DFT results

When Ta2Ti5Si2N10 in P-3m1, trigonal (rich: Si) is calculated with r2SCAN, the E_surf for the lowest-energy termination of the most easily formed face in the Si-rich limit is 0.06 J m⁻² and the work function Φ for the most stable facet and termination at the Si-rich limit is 5.22 eV.